Computed values

## Ti5Si3 (pentatitanium trisilicide) (space group P63/mcm), Zn diffusion via vacancies, Ti-substitutional, in a pair with V_Ti, rich limits at Δμ_i = 0 or zero vacancy formation energy, whichever is reached first, without other compounds
RPBE on r²SCAN geometries results
remark: the same calculation in r2SCAN missed its lab check; diffusion in real samples may be far faster
activation energy for diffusion including vacancy formation in the titanium-rich limit: 4.76 eV
activation energy for diffusion including vacancy formation in the silicon-rich limit: 3.56 eV

## first transition state in the aqueous oxidation of the Si-H bond of Si(SiH3)3-H (a cluster model of silicon) by H2O2, 3 further explicit waters, etchant at 1 mol/L, multistep oxidation; at this point: Si-O forms and 2 H transfers
ωB97M-V/SMD//B3LYP-D4 results
Si-H Wiberg bond order (bond to the leaving group): 0.90
IAO partial charge of the central Si: 0.22 e
partial charge on the leaving hydrogen from intrinsic atomic orbital analysis: -0.14 e
Wiberg index of the developing Si···O bond: 0.23